Computed values

| compound | case | theory | remark | E$_B$(Cu 2p3/2) (E$_F$ = 0, calibrated to one experimental line) [eV] | binding energy offset of the copper 2p3/2 photoemission peak from the substrate's own peak [eV] | Cu 2p3/2 CLS in the initial-state approximation, relative to the substrate peak [eV] | relaxation contribution to the Cu 2p3/2 chemical shift with respect to the substrate peak [eV] |
|---|---|---|---|---|---|---|---|
| bare Cu(111) | surface Cu atom (bonded to 9 Cu, and to Al of the adsorbate; 0.1 Å below the adsorbate-free surface's top heavy atom) beside intact adsorbed Al(OMe)3, coverage 1.14 per nm² | r2SCAN ΔSCF on r2SCAN+rVV10 geometries | its lab check passed, but had no case like this | 932.97 | 0.17 | 0.21 | -0.04 |